Computed values

Within PBE0-D3(BJ)//ωB97X-D3(BJ), the gas-phase dissociative ionization e⁻ + MgCl(NEtMe) → Mg(NEtMe)⁺ (rearranged) + Cl + 2 e⁻ (remark: not checked against measurements) is found to have a thermochemical reaction threshold ΔE(0 K) of 11.45 eV.
the gas-phase dissociative ionization e⁻ + MeSH → SMe⁺ (rearranged) + H + 2 e⁻ (parent molecule: methanethiol) was studied in CCSD(T)//ωB97X-D3(BJ) (remark: not checked against measurements), where its thermochemical reaction threshold ΔE(0 K) equals 11.54 eV.
Within PBE0-D3(BJ)//ωB97X-D3(BJ), the gas-phase dissociative ionization e⁻ + YCl2(NMe2) → YCl(NMe2)⁺ + Cl + 2 e⁻ (remark: not checked against measurements) is found to have a thermochemical reaction threshold ΔE(0 K) of 11.06 eV.
the gas-phase dissociative ionization e⁻ + MgH(NEt2) → Mg(NEt2)⁺ (rearranged) + H + 2 e⁻ was studied in r2SCAN-D4//ωB97X-D3(BJ) (remark: not checked against measurements), where its thermochemical reaction threshold ΔE(0 K) equals 9.49 eV.
Within ωB97M-V//ωB97X-D3(BJ), the gas-phase dissociative ionization e⁻ + GaCl2(iPr-amd) → GaCl(iPr-amd) + Cl⁺ + 2 e⁻ (iPr-amd: N,N'-diisopropylacetamidinato) (remark: not checked against measurements) is found to have a thermochemical reaction threshold ΔE(0 K) of 17.55 eV.
Within PBE0-D3(BJ)//ωB97X-D3(BJ), the gas-phase dissociative electron attachment e⁻ + ZrH(iPr)3 → ZrH(iPr)2 + iPr⁻ (remark: not checked against measurements) is found to have a thermochemical reaction threshold ΔE(0 K) of 3.06 eV.
Within r2SCAN-D4//ωB97X-D3(BJ), the gas-phase dissociative ionization e⁻ + Ti(OMe)4(AsH3) → Ti(OMe)3(AsH3) + OCH3⁺ (rearranged) + 2 e⁻ (remark: not checked against measurements) is found to have a thermochemical reaction threshold ΔE(0 K) of 11.63 eV.
the gas-phase dissociative ionization e⁻ + PtCl2(PMe3) → PtCl2⁺ + PMe3 + 2 e⁻ was studied in B2GP-PLYP-D3(BJ)//ωB97X-D3(BJ) (remark: not checked against measurements), where its thermochemical reaction threshold ΔE(0 K) equals 13.81 eV.
the gas-phase dissociative electron attachment e⁻ + LaPhCl2 → LaCl2⁻ + Ph was studied in ωB97M-V//ωB97X-D3(BJ) (remark: not checked against measurements), where its thermochemical reaction threshold ΔE(0 K) equals 2.20 eV.
the gas-phase dissociative electron attachment e⁻ + RhCp(CO)(thf) → Rh(CO)(thf) + Cp⁻ (thf: tetrahydrofuran) was studied in r2SCAN-D4//ωB97X-D3(BJ) (remark: not checked against measurements), where its thermochemical reaction threshold ΔE(0 K) equals 1.22 eV.
Within ωB97M-V//ωB97X-D3(BJ), the gas-phase dissociative ionization e⁻ + Mg(tBu)2 → Mg(tBu)⁺ + tBu + 2 e⁻ (remark: not checked against measurements) is found to have a thermochemical reaction threshold ΔE(0 K) of 8.16 eV.
the reaction SnF4(NH3)(g) + e⁻ → SnF3(NH3)(g) + F⁻(g) was studied in CCSD(T)//ωB97X-D3(BJ) (remark: not checked against measurements), where its thermochemical reaction threshold ΔE(0 K) equals 1.59 eV.
Within PBE0-D3(BJ)//ωB97X-D3(BJ), the gas-phase dissociative ionization e⁻ + BMe2Ph → BMePh⁺ + CH3 + 2 e⁻ (remark: not checked against measurements) is found to have a thermochemical reaction threshold ΔE(0 K) of 10.06 eV.
Within r2SCAN-D4//ωB97X-D3(BJ), the gas-phase dissociative electron attachment e⁻ + YH(NMe2)2 → YH(NMe2)⁻ + NMe2 (remark: not checked against measurements) is found to have a thermochemical reaction threshold ΔE(0 K) of 2.87 eV.
Within r2SCAN-D4//ωB97X-D3(BJ), the gas-phase dissociative ionization e⁻ + Ti(NMe2)3(O2CH) → Ti(NMe2)2(O2CH)⁺ + NMe2 + 2 e⁻ (remark: not checked against measurements) is found to have a thermochemical reaction threshold ΔE(0 K) of 8.71 eV.
the gas-phase ion-pair formation e⁻ + AsMe2(tBu) → AsMe(tBu)⁺ + CH3⁻ + e⁻ was studied in B2GP-PLYP-D3(BJ)//ωB97X-D3(BJ) (remark: not checked against measurements), where its thermochemical reaction threshold ΔE(0 K) equals 10.07 eV.